Calculations on Fe2Co5Si (space group P4/mmm) with r2SCAN yield an incompressibility of 204 GPa. With r2SCAN, we obtain for Na2Mo2O7 (space group Cmce) an incompressibility of 51 GPa. Calculations on SrMnSnS4 (space group Fdd2) with r2SCAN+rVV10 yield an incompressibility of 40 GPa. Calculations on Cu3Ni4ZrO12 (space group Im-3) with r2SCAN yield an incompressibility of 237 GPa. With r2SCAN, we obtain for C15 ThRu2 an incompressibility of 178 GPa. With r2SCAN, we obtain for Ca2AuSi2 (space group C2/m) an incompressibility of 45 GPa. With r2SCAN, we obtain for cubic PbF2 an incompressibility of 77 GPa. Experimentally, it has a bulk modulus of 60.7 GPa (β). With r2SCAN, we obtain for CuBe4Al (space group F-43m) an incompressibility of 132 GPa.